Computed values

## Co(CH₃N(CH₂)CH₂CH₂N(CH₃)CH₃)Cl₂* dissociation to CoCl₂* and CH₃N(CH₂)CH₂CH₂N(CH₃)CH₃* on Si-terminated CoSi₂(111)
harmonic transition-state theory on r2SCAN+rVV10//rev-vdW-DF2 results
remark: the same calculation in rev-vdW-DF2 missed its lab check on barriers; the saddle has no imaginary mode on a rigid slab; the saddle is mainly another motion than the bond's breaking
decadic logarithm of the forward rate coefficient in s⁻¹ at 200 °C: 13.0
decadic logarithm of the forward rate coefficient in s⁻¹ at 300 °C: 13.1
decadic logarithm of the forward rate coefficient in s⁻¹ at 400 °C: 13.1
log10 of the site-normalized backward rate constant in s⁻¹ at unit coverages, 300 °C: 8.6

## reaction Cu(iPr-amd)* → Cu* + iPr-amd* on Al-terminated θ-CuAl2(001), iPr-amd: N,N'-diisopropylacetamidinate
rev-vdW-DF2 results
remark: this method missed its lab check; the saddle has no imaginary mode on a rigid slab
transition-state energy relative to the adsorbed reactant: 0.62 eV
transition-state energy relative to the gas-phase reactant: -3.70 eV

## ScAl₃ (space group Pm3̄m, cubic), freestanding 0.78-nm-diameter nanowire oriented along the [111] direction, 20 atoms/cell, cell formula Al₁₅Sc₅
RPBE on rescaled r2SCAN geometries results
remark: run without spin, though it may be magnetic
DOS at EF: 0.550 states/(eV atom)

## substitutional N at the O site in a-InGaZnO with In:Ga:Zn = 1:2:1, at an O site with original Ga–O bond lengths of 1.82, 1.85 and 2.09 Å
DFT-r2SCAN results
remark: a learned potential made the glass; not checked against measurements, and a related check on crystals missed; one site in one model
O vacancy filling energy relative to ½N₂ (q = 0 empty, q = -1 filled, EF at the CBM, negative if exothermic): 0.16 eV
O vacancy filling energy relative to ½N₂ (q = +2 empty, q = -1 filled, EF at the CBM, negative if exothermic): -0.50 eV

## interstitial F in a-InGaZnO₄ at a reduced density of 4.75 g/cm³, site of a threefold-coordinated fluoride anion at charge -1, F–Zn distances of 1.96, 2.15 and 2.27 Å, Fermi energy at the conduction band edge, with respect to ½F₂
DFT-r2SCAN results
remark: a learned potential made the glass; not checked against measurements; one site in one model
formation energy of the defect in the -1 charge state: -3.53 eV

## zinc-blende SiGe, point defect Geᵢ, ordered alloy, total magnetic moment 0 μB for q = +2 and 1 μB for q = +1
DFT-HSE06 results
remark: one charge is never the lowest (negative U); such values missed their lab check
emission linewidth at 0 K for electron capture by the +2 charge state: 0.07 eV
FWHM at 0 K of the luminescence from hole capture by a centre of charge +1: 0.09 eV

## attack by HF₂⁻(aq) on the SiON model cluster Si(NHSiH₃)(OSiH₃)(OH)-OSiH₃ with rupture of the Si–O bond, microsolvated by 3 extra waters, 1 mol/L etchant, associative route
ωB97M-V/SMD//B3LYP-D4 results
remark: this method missed its lab check
effective activation Gibbs energy at 25 °C (maximum rise above the lowest preceding minimum, reactants included): 41.5 kJ mol⁻¹
log10 of the Eyring rate constant per bond (s⁻¹) at 25 °C and 1 M etchant: 5.5
log k2 (Eyring, per bond, k2 in M⁻¹ s⁻¹, 25 °C, infinite dilution): 5.5

## 2H-MoSe₂, point defect Siᵢ
DD-RSH-CAM results
remark: a lower state may be missing; a charge may not be stable; this method missed its lab check
lowest stable net charge: -2 e

## unsupported 12-cation-layer (001) slab cleaved from ferroelectric o-ZrO₂ (Pca21), c as polar axis, positive polar surface functionalized with OH⁻ and negative one with H⁺, areal density 1 per 27 Å² each
r2SCAN+rVV10 results
remark: not checked against measurements; rough, as the bare film leaves this phase
E(products) − E(reactants) per pair of charges put on the faces when the bare slab takes up H₂O: -2.065 eV

## one adsorbed Zn atom on the bare (101̄0) surface of AlN, without surface reaction
rev-vdW-DF2 results
remark: the same calculation in r2SCAN+rVV10 missed its lab check
binding energy relative to the free atom (positive = bound): 0.75 eV

## Ca2Pt2In (space group C2/c), r2SCAN structure, axes b < c < a
r2SCAN + SOC + Boltzmann transport with a constant mean free path results
remark: the same calculation in r2SCAN missed its lab check; the mean Hall coefficient's sign depends on the scattering that is assumed
ordinary Hall coefficient R0 in the weak-field limit at 295 K, averaged over directions (negative for electron-like carriers): 2.17 ×10⁻¹⁰ m³/C

## Zr substituting for Ni at the Σ3 (112)[1-10] symmetric tilt grain boundary in CsCl-type NiAl, one solute atom per 0.80 nm²
DFT-PBEsol results
remark: not checked against measurements
energy of the solute at its most stable segregation site minus that on a substitutional site in bulk NiAl: -0.93 eV

## rutile TiO₂ with 2 Sc_Ti and 1 V_O per 8-f.u. cell, most energetically favorable configuration examined, (101) film epitaxially constrained to the SnO₂ lattice, symmetry P1, ideal rutile parent-cell axes
r2SCAN+rVV10 results
remark: not checked against measurements
unit-cell edge length a: 4.729 Å
lattice parameter b: 4.750 Å
cell length c: 3.037 Å
V/f.u.: 34.01 Å3
largest deviation of α, β or γ from 90°: 3.8 °

## a-InGaZnO (In:Ga:Zn = 2:1:2), O atom (bonded to 2 Ga and 1 Zn; 3.78 Å from the defect) at interstitial H (charge -1; as a hydroxyl; nearest metals Zn at 2.4 Å, Ga at 2.5 Å, Ga at 2.6 Å, In at 2.8 Å and Ga at 2.8 Å)
DFT-r2SCAN results
remark: not checked against measurements; a learned potential made the glass; the structure isn't a minimum in HSE06; it may ionize in a larger cell; metals trap two of the electrons, and in HSE06 such forms are almost never as stable as charge +1; includes a lasting rearrangement of the glass; without the cell's charged background, about 0.2 eV higher per unit of positive charge; with the core hole its sign may differ
initial-state O 1s core-level shift (CLS) from the mean O binding energy in the defect-free film: -0.19 eV
O 1s binding energy shift in the initial-state approximation, relative to the same atom without the defect: -0.30 eV

## unsupported 8-cation-layer (011) slab cleaved from ferroelectric o-Hf₀.₅Zr₀.₅O₂ (Pca21), polar axis c, Hf and Zr in alternate planes, at +1.5% biaxial strain, bare, faces named by its polarization as cut
LDA on r2SCAN+rVV10 geometries results
remark: not checked against measurements
energy of the equally strained parent crystal relative to the unstrained bulk monoclinic (P21/c) phase: 80.7 meV per cation

## Ce-doped t-Hf₀.₅Zr₀.₅O₂ (P42/nmc, 12.5% Ce on cation sites), coherent with the (111) plane of the polar phase at -2% biaxial strain, in its own most stable orientation, one SQS supercell (Hf₁₄Zr₁₄Ce₄O₆₄)
r2SCAN+rVV10 results
remark: the tetragonal cell is distorted, and is tetragonal only on average
mean Bader charge on Ce atoms: 2.41 e
mean Bader charge on Hf atoms: 2.73 e
mean Bader charge on Zr atoms: 2.69 e
mean Bader charge on O atoms: -1.34 e

## dissociation of CFCl₂Br into CCl₂Br and F in the gas phase
r2SCAN-D4//ωB97X-D3(BJ) results
remark: not checked against measurements
bond cleavage energy at 0 K: 4.34 eV

## clean W(110) surface, reaction nPrCOOH → C4H7O* + O* + H* (in which further bonds part too; nPrCOOH = butanoic acid), surface cell area 1.13 nm²
optB88-vdW//r2SCAN+rVV10 results
remark: not checked against measurements; other bonds change too
energy of the adsorbed products relative to the separated reactants, with surface annealing: -4.55 eV

## gas-phase reaction OCHCHCO → CHCHO + CO
a collision-limit estimate on PBE0-D3(BJ) with Lindemann falloff results
remark: not checked against measurements; a species has a lower, rearranged form; the products need a change of spin
decadic logarithm of the maximum rate coefficient in s⁻¹ at 300 °C in 100 Pa of N₂: -14.2

## Cu 6-mer on clean Ge(100) reconstructed p(2×2) with buckled dimers, lowest-energy structure found, unreacted with the surface
rev-vdW-DF2 results
remark: the same calculation in r2SCAN+rVV10 missed its lab check; an atom lies within the surface; includes the cost of raising sunken adatoms to the surface
energy gain per atom on clustering of isolated adatoms (positive if clustering is favorable): 0.42 eV

## interstitial O in amorphous Ga-Zn oxide (Ga:Zn = 1:2), charge 0, as a peroxide ion, with O bonded to Ga at 1.95 Å, Zn at 2.07 Å, Zn at 2.25 Å, and O bonded to Zn at 2.07 Å, Zn at 2.09 Å
DFT-r2SCAN results
remark: a learned potential made the glass
bond distance R_O–O: 1.501 Å
harmonic wavenumber of the highest localised defect vibration (host immobilised): 818 1/cm
average net Bader charge on that O: -0.71 e

## Si(100)-(2×1) slab fully Cl-capped at the dimers, one Cl per dimer atom, etch step (*Si)SiCl3 + *Si-Cl → *Si-*Si + SiCl4(g) (SiCl4 leaving, with a neighbour's Cl; once the site has reacted with 2 Cl2), 1.18 nm² supercell
HSE06-D3(BJ)//r2SCAN+rVV10 results
remark: not checked against measurements; includes the strain of a crowded layer
reaction energy with products at infinite separation, best site found: -0.73 eV
reaction energy excluding product desorption: -0.51 eV

## gaseous WF2
r2SCAN-D4//PBE0-D3(BJ) results
remark: spin-orbit coupling is treated only roughly; a ground state's spin is unsure
energy of the quintet relative to the triplet: -11.5 kJ/mol
E(BS singlet) − E(triplet): -13.2 kJ mol⁻¹

## clean TiN(100), reaction MoCl5 → MoCl4* + Cl* at a full inhibitor layer of methanethiol (bound by MeSH → CH3S* + ½ H2; 6.2 per nm²), surface cell area 1.78 nm²
r2SCAN+rVV10 results
remark: not checked against measurements; the top may be a constrained point on the way into the layer
ΔETS (vs. separated reactants): -1.27 eV
ETS(inhibited) − ETS(uninhibited), each at its best site: 4.35 eV